First-principles data

Hg$_3$CrO$_2$F$_6$ (R$\bar{3}$m, #166) / r2SCAN+U+rVV10 / shortest Cr–F bond length: 1.83 Å / shortest Hg–O bond length: 2.08 Å
Pu2SiO5 (C2/c) / r2SCAN+U / shortest Si–O bond length: 1.62 Å / shortest Pu–O bond length: 2.31 Å
MgPdRh$_2$O$_6$ (Cmmm, #65) / DFT (r2SCAN) / shortest Pd–O bond length: 1.94 Å / shortest Rh–O bond length: 1.98 Å / shortest Mg–O bond length: 2.17 Å
Pb$_4$Os$_6$O$_{19}$ (I23, #197) / DFT (r2SCAN) / shortest Os–O bond length: 1.92 Å / shortest Pb–O bond length: 2.37 Å
LiCu$_3$ZrSe$_4$ (P$\bar{4}$3m, #215) / DFT (r2SCAN) / shortest Zr–Se bond length: 2.51 Å / shortest Cu–Se bond length: 2.52 Å / shortest Li–Se bond length: 2.52 Å
BaCoNiGe$_2$ (I$\bar{4}$m2, #119) / DFT (r2SCAN) / shortest Co–Ge bond length: 2.34 Å / shortest Ni–Ge bond length: 2.34 Å / shortest Ba–Ge bond length: 3.47 Å
La$_{12}$Si$_5$Bi (Immm, #71) / DFT (r2SCAN) / shortest Si–Si distance: 2.39 Å / shortest La–Si bond length: 3.06 Å / shortest La–Bi bond length: 3.51 Å
C$_{21}$H$_{14}$N$_4$ (P$\bar{1}$, #2) / r2SCAN+rVV10 / shortest C–H bond length: 1.08 Å / shortest C–N bond length: 1.15 Å / shortest C–C distance: 1.33 Å
Li4GeTcO6 (C2) / DFT (r2SCAN) / shortest Ge–O bond length: 1.91 Å / shortest Tc–O bond length: 2.01 Å / shortest Li–O bond length: 2.04 Å
HfZrO (P3m1, #156) / DFT (r2SCAN) / shortest Hf–O bond length: 2.30 Å / shortest Zr–O bond length: 2.34 Å
Ba2InGa2As4 (C2/m) / r2SCAN+rVV10 / shortest Ga–As bond length: 2.44 Å / shortest In–As bond length: 2.86 Å / shortest Ba–As bond length: 3.34 Å
Zr$_2$FePt$_9$ (P4/mmm, #123) / DFT (r2SCAN) / shortest Fe–Pt bond length: 2.76 Å / shortest Pt–Pt distance: 2.76 Å / shortest Zr–Pt bond length: 2.81 Å
Fe$_2$Pt (P6$_3$/mmc, #194) / DFT (r2SCAN) / shortest Fe–Fe distance: 2.38 Å / shortest Fe–Pt bond length: 2.78 Å
CoRh3 (P63/mmc) / DFT (r2SCAN) / shortest Co–Rh bond length: 2.63 Å
Sc$_3$ZnGa$_3$Ge$_2$ (P$\bar{6}$2m, #189) / DFT (r2SCAN) / shortest Zn–Ga bond length: 2.60 Å / shortest Ga–Ge bond length: 2.61 Å / shortest Sc–Zn bond length: 2.72 Å
RbPtGe2 (Cmcm) / DFT (r2SCAN) / shortest Pt–Ge bond length: 2.55 Å / shortest Rb–Ge bond length: 3.53 Å